cubic ordered Cs$_{0.5}$Rb$_{0.5}$CdBr$_3$ [Fm$\bar{3}$m, #225] was studied in PET-OMat-S (machine-learned potential) (remark: doubtful: the cell and its end members may not have kept one structure), where its energy of mixing from CsCdBr3 and RbCdBr3 in the Pm-3m structure equals 0.272 meV/atom.